DFT results

We ran DFT (PBEsol) on the Ga3N2As (1 0 0) surface [Imm2] (3.4 Å thick film) and found that its surface energy γ is 0.62 J/m2.
When V_Cd^{0} (site 2 of 2) in a sheet of Cd2AsPSe6 (supercell of 30 atoms) is calculated with WC (remark: doubtful), the cell spin magnetic moment is 0.002 μB.
We ran HSE06 hybrid DFT on the (001) surface of FeSi-type OsSi [P213] (4.8 Å film) and found that its work function Φ is 5.30 eV.
When the (100) surface of Sc3In2N5 [C2/m] (18.4 Å film) is calculated with DFT-LDA, the work function Φ is 5.41 eV.